Calculated properties

Formula, Symmetry, System, Method, "Oxygen vacancy formation energy (oxygen-poor limit, EF at midgap) [eV]"
wolframite-type TaScO4, -, O monovacancy, "the study of a defect (r2SCAN, against HSE06's band edges)", 0.19
lithium tantalum oxide LiTa5O13, "Pc, monoclinic", O monovacancy, "the study of a defect (r2SCAN, against HSE06's band edges)", -1.67
HfZrO4, P-4m2, O vacancy, "the study of a defect (r2SCAN, against HSE06's band edges)", -2.28
orthorhombic Ta2CaO6, -, O monovacancy, "the study of a defect (r2SCAN, against HSE06's band edges)", -1.19